Within r2SCAN with HSE06 band edges, F on S's site in Ag3AsS4 (space group Pmn21) (site 2a at 0 0.1 0.61, in the growth that favours it most) (remark: further charges may be stable) is found to have a formation energy with Fermi level in mid gap of 1.00 eV.
An isolated Al impurity in Cu₆Sn₅ (space group C2/c, No. 15) was studied in r²SCAN (remark: it replaces Sn; with a chemical potential of 0.0 eV for the replaced atom), where its heat of solution from its element equals -0.29 eV.
An O atom occupying an As lattice site in Ba₂MgAs₂ (space group Cmc2₁, No. 36) (4a site, fractional coordinates 0, 0.17, 0.71, growth limit where the defect forms most readily) was studied in r2SCAN+rVV10 with HSE06 band edges, where its formation energy with Fermi level in mid gap equals 1.67 eV.
Within r2SCAN+rVV10, a (001) slab of ordered Sn₀.₅Ge₀.₅Te (space group Pnma, No. 62) (outermost layer Sn, subsurface Te) is found to have a surface energy of 0.23 J/m².
A vacant Te site in GaAlTe₃ (space group Cc, No. 9) (4a site, fractional coordinates 0.4, 0.08, 0.65, growth limit where the defect forms most readily) was studied in r2SCAN+rVV10 with HSE06 band edges (remark: further charges may be stable), where its formation energy with Fermi level in mid gap equals 1.40 eV.
Within PBE0, a H interstitial defect paired with a Ga atom occupying an Al lattice site in alpha-aluminium oxide (remark: some electrons of Ga_Al–H_i(-2) may be the host's own) is found to have a transition level above valence band (-1/-2) of 8.24 eV.
A vacant Ge site paired with an As atom occupying a Ge lattice site in argutite (germanium oxide) was studied in HSE06 (remark: As_Ge–v_Ge can rearrange into a lower defect), where its net spin moment (charge -2) equals 1 μB and its net spin moment (charge -3) equals 0 μB.
The S self-interstitial in RbDyS₂ (space group R-3m, No. 166) was studied in HSE06 (remark: 4f levels left out), where its transition level above valence band (+2/0) equals 0.47 eV, its transition level below conduction band (+2/0) equals 2.72 eV, its transition level above valence band (0/-2) equals 3.05 eV and its transition level below conduction band (0/-2) equals 0.14 eV.
Within r2SCAN with HSE06 band edges, a Li atom occupying a Ca lattice site in orthorhombic dicalcium germanide (4c site (0.15, 0.25, 0.58), most favorable growth conditions for this defect) is found to have a formation energy with Fermi level in mid gap of 0.09 eV.
Within r²SCAN, a (100) slab of Yb₂Cr₂C₃ (space group C2/m, No. 12) (outermost layer half a layer of C, subsurface Yb) is found to have a tensile surface stress averaged over directions of 1.8 N/m.
A (01-11) slab of CaCu₂F₉ (space group P321, No. 150) (outermost layer F, subsurface 3 F and, on the other side, outermost layer F, subsurface F and F) was studied in r²SCAN (remark: The work function lies outside the usual range, so it may be wrong; The electron affinity lies outside the usual range, so it may be wrong), where its mean surface energy equals 0.34 J/m² and its mean tensile surface stress averaged over directions equals 0.0 N/m.
The O–S antisite pair in La₄O₄Se₂S (space group Amm2, No. 38) (charge: 0) was studied in r²SCAN (remark: ends as another defect, in which an exchanged atom lies far from the site that it was given), where its energy to exchange two nearby atoms equals 2.91 eV.
Within HSE06, a Ho atom occupying a Mg lattice site in Mg₂(SeO₃)F₂ (space group Pnma, No. 62) (remark: 4f levels left out) is found to have a transition level above valence band (+1/-1) of 4.53 eV and a transition level below conduction band (+1/-1) of 2.28 eV.
Within HSE06, a (20-1) slab of Ba₂Bi₂O₂Se₃ (space group C2/m, No. 12) (outermost layer Se, subsurface Bi, from the bulk band edges) is found to have an electron affinity of 3.27 eV.
A H interstitial defect in BaBiSbO₆ (space group P-31c, No. 163) was studied in r2SCAN with HSE06 band edges (remark: further charges may be stable), where its unpaired electrons (charge +1) equals 0.00 and its unpaired electrons (charge 0) equals 1.
A La atom occupying a Sr lattice site in Sr₂MgGe₂O₇ melilite was studied in r2SCAN with HSE06 band edges, where its unpaired electrons (charge +1) equals 0.00, its unpaired electrons (charge 0) equals 1 and its unpaired electrons (charge -1) equals 0.00.
An Y-on-As antisite defect in chernovite (yttrium orthoarsenate) was studied in r2SCAN with HSE06 band edges, where its transition level above valence band (-1/-2) equals 2.78 eV and its transition level below conduction band (-1/-2) equals 3.33 eV.
A (110) slab of Na₂CdCl₄ (space group Pbam, No. 55) (outermost layer Na, subsurface Cl, from the bulk band edges) was studied in HSE06, where its electron affinity equals 2.54 eV.
A (010) slab of ordered Cd₀.₅Zn₀.₅S (space group Cm, No. 8) (outermost layer CdZnS₂, subsurface CdZnS₂) was studied in r²SCAN, where its tensile surface stress averaged over directions equals 0.2 N/m.
A (100) slab of YPtGe (space group Pnma, No. 62) (outermost layer half a layer of Y, subsurface Ge, Pt, Pt, Ge and 2 Y) was studied in r²SCAN, where its surface energy equals 1.53 J/m².
Within r²SCAN, Sr on Hf's site next to interstitial H in HfO2 (space group Pca21) is found to have a binding energy (positive if they attract) (Sr_Hf(-2) + H_i(+1) → Sr_Hf–H_i(-1)) of 0.48 eV and a binding energy (positive if they attract) (Sr_Hf(-2) + H_i(-1) → Sr_Hf–H_i(-3)) of 0.38 eV.
A (010) slab of Ca₃Si₈P₁₄ (space group P2₁/c, No. 14) (outermost layer 3 P, subsurface 3 Si) was studied in r²SCAN, where its work function equals 5.22 eV.
A Sm atom occupying a Cu lattice site in kiddcreekite (Cu₆SnWS₈) (in the growth regime where the defect forms most readily) was studied in r2SCAN with HSE06 band edges (remark: further charges may be stable), where its formation energy with Fermi level in mid gap equals 2.42 eV.
Within r²SCAN, Mn migration by the interstitial mechanism in Cu2O (space group Pn-3m) (cuprite, charge +1, unpaired electrons: 4) (remark: In r2SCAN a form with the displaced host atom further from the guest, or the host further rearranged, lies up to 0.3 eV below the lowest compact form) is found to have a migration barrier (in all three dimensions) of 0.59 eV.